DFT results

We ran WC on TaNbAs2 (Imm2) (remark: doubtful: it includes the strain energy of another functional's geometry) and found that its formation energy is -0.7 eV/atom.

We ran SevenNet-0 (machine-learned potential) on tetragonal Fe5PtNi4 intermetallic (P4/mmm) and found that its formation energy is 0.0 eV/atom.

We ran PBE+U on tetragonal LiMg6MnO8 (lithium magnesium manganese oxide) (P4/mmm) and found that its formation energy is -2.8 eV/atom.

We ran DFT (PBE) on trigonal W3ReS6Se2 (P3m1) (remark: doubtful: it includes the strain energy of another functional's geometry) and found that its formation energy is -0.6 eV/atom.

We ran rev-vdW-DF2 on a two-dimensional (2D) nanosheet of BaSnSe2Te and found that its formation energy is -0.6 eV/atom.

When monoclinic HfSnS4 (hafnium tin sulfide) (C2/m) is calculated with SCAN (remark: doubtful: it includes the strain energy of another functional's geometry), the formation energy is -1.1 eV/atom.

When IrCu (P4/mmm) is calculated with DFT (r2SCAN), the formation energy is 0.3 eV/atom.

When LiFePO4 (triphylite, Pnma) is measured, the formation enthalpy is -1616 kJ/mol, or -2.393 eV/atom (298 K). We ran DFT (PBE) on LiFePO4 (Fdd2) and found that its formation energy is -1.9 eV/atom.